DFT results

When a neutral O monovacancy (V(O)) (site 3 of 3) in Gd₂Si₂O₇ (gadolinium pyrosilicate) (C2/m) (33-atom host supercell) is calculated with r2SCAN meta-GGA, the calculated maximum gap around the Fermi energy is 2.779 eV and the calculated E_LUMO − E_HOMO is 2.779 eV.
We ran r2SCAN meta-GGA on a (10-10) slab of Sc₃Ir₂Co (P-3m1) (7.7 Å thick) and found that its net magnetization is 0.23 μB/atom.